Simulation summary

amorphous InGaZnO₄ with a low mass density of 5.24 g cm⁻³, O atom (bonded to 1 Ga and 2 Zn; 2.81 Å from the defect) at interstitial H (charge -1; as H on metal; nearest metals Zn at 1.6 Å, Zn at 1.8 Å, Zn at 3.3 Å, Ga at 3.4 Å and Ga at 3.7 Å) by r2SCAN (remark: such values missed their lab check; a learned potential made the glass; usually not the lowest form at this charge; the sign means little, as η is near 1) → electric quadrupole coupling constant C_Q of the O-17 nucleus 4.34 MHz, EFG asymmetry parameter η 0.93